r2SCAN gives Mo substituting for Si at the coincidence interface of tetragonal MoSi2(110) with Ru(0001) (most stable site, one antisite atom per 1.24 nm², matched at 7:19 surface cells, rotated by 4.2°, Ru strained by 1.6% and 1.3%) (remark: an idealized interface, with no sites tried inside the Ru) a minimum Mo-Ru separation at the Mo antisite of 2.46 Å, a minimum Mo-Si separation at the Mo antisite of 2.58 Å, a minimum Mo-Mo interatomic distance measured from the antisite atom of 2.62 Å, a Bader partial charge of the Mo antisite defect atom of 0.53 e, a Mo antisite Hirshfeld magnetic moment of 0.00 Bohr magnetons and a V_Voronoi of the Mo antisite atom of 13.9 Å3.
rev-vdW-DF2 gives an adlayer of atomic Cl on N-terminated ε-TaN(10-11) (1.12 nm² cell) (remark: not checked against measurements; the surface itself rearranges; at best metastable in rev-vdW-DF2; a forced packing, past saturation) a ΔEf per adsorbate at 14.3 nm^-2 vs. Cl2(g), mean of -1.37 eV.